Hf₃N (R3̄c, no. 167)
functional: PET-MAD-S 1.6 (machine-learned potential)
elastic constant C44: 102.3 GPa
Poisson's ratio (Hill average): 0.228
longitudinal speed of sound in a polycrystal: 4.499 km/s
transverse speed of sound in a polycrystal: 2.670 km/s
elastic Debye temperature: 341.4 K

TiNiSi₄ (R3̄m, no. 166)
functional: PET-OMat-S (machine-learned potential)
elastic constant C44: 88.75 GPa
Poisson's ratio (Hill average): 0.276
longitudinal speed of sound in a polycrystal: 7.114 km/s
transverse speed of sound in a polycrystal: 3.957 km/s
elastic Debye temperature: 533.9 K